r2SCAN meta-GGA run on CuRuF₆ (010) (P-1), outermost layer F, subsurface 2 F finished: Δz of surface F (positive away from the slab center) = 0.02 angstrom
r2SCAN meta-GGA run on Cu₂AlS₃ (010) (Imm2), outermost layer CuS, subsurface AlS finished: Δz of surface S (positive away from the slab center) = 0.11 angstrom, Δz of surface Cu (positive away from the slab center) = -0.50 angstrom
r2SCAN meta-GGA run on Ag2CdGeS4 (Pmn21), (010) surface, ending in Ag2S2 over GeS finished: Δz of surface Ag (positive away from the slab center) = -0.55 angstrom, Δz of surface S (positive away from the slab center) = 0.13 angstrom
r2SCAN meta-GGA run on C14 TiCr₂ (10-11), outermost layer half a plane of Cr, subsurface TiCr finished: Δz of surface Cr (positive away from the slab center) = -0.20 angstrom
r2SCAN+rVV10 run on C₁₆H₃₆Ag₂N₄O₅ (001) (C2), outermost layer H, subsurface H, CH, CH (out of CH₂) and H finished: Δz of surface H (positive away from the slab center) = -0.01 angstrom
r2SCAN meta-GGA run on FeAl6 (Cmcm), (110) surface, ending in Al over 2 Al finished: Δz of surface Al (positive away from the slab center) = -0.22 angstrom
r2SCAN+U run on CeB₂O₄Cl (001) (P-1), outermost layer Cl, subsurface Ce finished: Δz of surface Cl (positive away from the slab center) = -0.03 angstrom
r2SCAN meta-GGA run on SrPt2S4 (P21/m), (010) surface, ending in half a plane of PtS2 over SrPtS2, PtS2 and SrPtS2 finished: Δz of surface Pt (positive away from the slab center) = -0.43 angstrom
r2SCAN meta-GGA run on potassium hexanitroruthenate(II) (R-3), (10-14) facet, outermost layer O, subsurface O, K (out of KN), N (out of KN), O and K finished: Δz of surface O (positive away from the slab center) = -0.06 angstrom
r2SCAN meta-GGA run on Ba₆Y₂W₃O₁₈ (01-12) (R-3m), outermost layer Y, subsurface BaO finished: Δz of surface Y (positive away from the slab center) = -0.13 angstrom
r2SCAN meta-GGA run on D022 vanadium trialuminide (101), outermost layer half a plane of Al, subsurface Al and V finished: Δz of surface Al (positive away from the slab center) = -0.12 angstrom
r2SCAN+U run on α-nickel molybdate (110), outermost layer 2 O, subsurface NiO finished: Δz of surface O (positive away from the slab center) = 0.02 angstrom
r2SCAN meta-GGA run on KDy(CO₃)₂ (110) (C2/c), outermost layer O, subsurface K finished: Δz of surface O (positive away from the slab center) = -0.11 angstrom
r2SCAN meta-GGA run on BiCuOTe (P4/nmm), (101) surface, ending in Bi over CuO finished: Δz of surface Bi (positive away from the slab center) = -0.27 angstrom
r2SCAN meta-GGA run on KH2PO4 (Fdd2), (110) surface, ending in H over HO2 finished: Δz of surface H (positive away from the slab center) = -0.07 angstrom
r2SCAN meta-GGA run on SnGe4O9 (C2), (100) surface, ending in O over Ge (out of GeO), O (out of GeO) and O finished: Δz of surface O (positive away from the slab center) = -0.80 angstrom